{"formula": "the gas-phase silylation Ti(CH3)Cl3 + SiH4 → Ti(SiH3)Cl3 + CH4", "xc": "ωB97X-D3(BJ)", "new Ti–Si bond length in the first product [Å]": 2.51, "Mayer bond order of the new Ti-Si bond in the first product": 0.97, "Hirshfeld charge of Ti in the first product [e]": 0.35, "length of the newly formed H–C bond in the second product [Å]": 1.10, "Mayer's bond order for the new hydrogen-carbon bond in the second-listed product": 1.00}
{"formula": "rearranged form of amorphous InGaZnO4 with OH, after replacing 3.4 OH per nm² by Cl", "case": "removal of one surface atom as ZnCl2(g), 1.16 nm² cell", "xc": "rev-vdW-DF2//r²SCAN+rVV10", "remark": "not checked against measurements; a rebuilt layer, which a real surface needn't reach; an upper bound; one patch of a glass that a learned potential made", "minimum removal energy over the sites sampled, any ligands coming from the surface [eV]": 3.49}
{"formula": "Laves phase CsBi2", "sg": "Fd-3m", "case": "structure optimized with r2SCAN", "xc": "HSE06 + Boltzmann transport with a constant mean free path", "remark": "the same calculation in r2SCAN missed its lab check; without dispersion, so weakly bound layers or chains may lie too far apart", "295 K ordinary Hall coeff. (low field, − for electrons, + for holes) [×10⁻¹⁰ m³/C]": -0.430}
{"formula": "SiCl3CH3* on mixed Ru/Si-terminated RuSi(110) (CsCl structure)", "xc": "optB88-vdW//rev-vdW-DF2", "remark": "the same calculation in rev-vdW-DF2 missed its lab check", "chemisorption or physisorption energy (negative if bound) [eV]": -0.53, "formation energy with CH4(g), SiH4(g), HCl(g) and H2(g) as reference species [eV]": -2.99}
{"formula": "one Ta atom on free-standing monolayer 1T-HfSe2 with two Se vacancies, one in each face and as close as they can be", "case": "where it lands", "xc": "r²SCAN+rVV10", "remark": "this method missed its lab check", "distance from the sheet's mid-plane [Å]": 1.73}
{"formula": "bare AlN(10-10)", "case": "surface Al atom (bonded to 3 N, and to S of the adsorbate; 0.1 Å below the adsorbate-free surface's top heavy atom) beside intact adsorbed EtSH, coverage 1.08 per nm²", "xc": "r²SCAN on r²SCAN+rVV10 geometries", "remark": "at best metastable, as a reacted form is lower", "ground-state partial charge on Al from Bader analysis [e]": 2.37, "Bader atomic charge q(Al) in the core-hole final state, hole charge counted [e]": 2.57}
{"formula": "aqueous Hf–N bond scission via acid hydrolysis with H3O⁺ in a Hf(OH)3-NHHf(OH)3 cluster representing the oxidized surface of hafnium nitride", "case": "1 M etchant, +3 explicit H2O, hydrolytic cleavage", "xc": "ωB97M-V/SMD//B3LYP-D4", "remark": "this method missed its lab check; includes the metal's uptake of water; the metal may hold too few waters; forms with a further bridge, which can be much lower, were left out", "Gibbs free energy of association of the separated reactants into the reactant complex at 25 °C [kJ/mol]": -178.2, "product-complex free energy at 25 °C, referenced to the free reactants [kJ/mol]": -241.9}
{"formula": "gas-phase ion-pair formation e⁻ + MgH(OEt) → MgH⁺ + OEt⁻ + e⁻", "xc": "r²SCAN-D4//ωB97X-D3(BJ)", "remark": "not checked against measurements", "thermochemical threshold Eth(0 K) [eV]": 9.45}
{"formula": "hexagonal TaSi2 (tantalum disilicide)", "sg": "P6_222", "case": "Co_Si, chemical potentials bounded by the elemental phases or spontaneous vacancy formation, competing compounds not considered", "xc": "PBEsol on r²SCAN geometries", "remark": "not checked against measurements", "solution energy of Co under Ta-rich conditions, relative to bulk Co [eV]": 0.18, "solution energy of Co under Si-rich conditions, relative to bulk Co [eV]": 1.05}
{"formula": "CsCl-type MgPd", "sg": "Pm-3m", "case": "structure optimized with r2SCAN", "xc": "r²SCAN + Boltzmann transport with a constant mean free path", "remark": "this method missed its lab check; the lattice has imaginary phonons at 295 K in one or more functionals", "295 K ordinary Hall coeff. (low field, − for electrons, + for holes) [×10⁻¹⁰ m³/C]": -0.570}
{"formula": "amorphous 2:2:1 indium-gallium-zinc oxide", "case": "O atom (bonded to 2 In and 1 Ga; 3.62 Å from the defect) at interstitial H (charge -1; as a hydroxyl; nearest metals Zn at 2.4 Å, Ga at 2.5 Å, In at 2.5 Å, In at 3.0 Å and Ga at 3.2 Å)", "xc": "DFT-r2SCAN", "remark": "not checked against measurements; a learned potential made the glass; it may ionize in a larger cell; metals trap two of the electrons, and in HSE06 such forms are almost never as stable as charge +1; without the cell's charged background, about 0.2 eV higher per unit of positive charge; with the core hole its sign may differ", "initial-state ΔBE(O 1s) vs. the O mean in the defect-free film [eV]": -0.43, "initial-state contribution to the O 1s binding energy shift, referenced to the same atom with no defect present [eV]": 0.06}
{"formula": "Sn(tBu)(NMe2)3 adsorbed on bare Cu(111)", "case": "coverage 0.67 × 10¹⁴ cm⁻², molecular state", "xc": "r²SCAN+rVV10", "remark": "partly dissociated, with a bond stretched by over 18%; at best metastable, as a reacted form is lower in r2SCAN+rVV10", "substrate deformation energy E_def,sub [eV]": 0.37, "adsorbate distortion energy [eV]": 3.25, "interaction energy of the strained adsorbate and surface in the distortion/interaction analysis [eV]": -5.58, "ΔEc,nl on adsorption (nonlocal dispersion term) [eV]": -1.22}
{"formula": "hexagonal Y5Ge3", "sg": "P6_3/mcm", "case": "structure optimized with r2SCAN", "xc": "DFT-PBEsol", "Sharvin conductance per unit area through the (0001) plane [×10¹⁵ S/m²]": 0.203, "Sharvin conductance per unit area through the (10-10) plane [×10¹⁵ S/m²]": 0.158, "Sharvin conductance per unit area through the (11-20) plane [×10¹⁵ S/m²]": 0.157, "Sharvin conductance per unit area through the (10-11) plane [×10¹⁵ S/m²]": 0.194}
{"formula": "4H-SiC(0001), with one H on each top Si atom", "case": "reaction Si-H* + SiMe3(NMe2) → Si-SiMe3* + HNMe2 (SiMe3(NMe2) = (dimethylamino)trimethylsilane), 0.98 nm² cell, gas at 10 Pa", "xc": "transition-state theory on r²SCAN+rVV10", "remark": "this method missed its lab check on sticking probabilities; on the hexagonally stacked one of this polytype's two terraces", "lg(r_net / s⁻¹) per site, competing pathways excluded, T = 150 °C": -33.1, "lg(r_net / s⁻¹) per site, competing pathways excluded, T = 250 °C": -27.2, "lg(r_net / s⁻¹) per site, competing pathways excluded, T = 350 °C": -23.3, "lg(r_net / s⁻¹) per site, competing pathways excluded, T = 450 °C": -20.4}
{"formula": "reaction Ru(acac)2* + O* → Ru(acac)* + CH3C(O)2CHC(CH3)O* on Ru(10-15)", "case": "acac: acetylacetonate", "xc": "rev-vdW-DF2", "remark": "this method puts whole depositions too far uphill", "reaction energy for separately adsorbed reactants and products [eV]": 0.35}
{"formula": "adsorbate-free Ir (111) facet", "case": "O atom (bonded to Ru, and to Ir of the surface; one of 3 alike) of intact adsorbed RuO4, coverage 0.98 × 10¹⁴ cm⁻²", "xc": "PBEsol ΔSCF on r²SCAN+rVV10 geometries", "remark": "its lab check passed, but had no case like this; at best metastable, as a reacted form is lower", "oxygen 1s electron binding energy below the Fermi level after calibration against a single experimental peak [eV]": 529.42}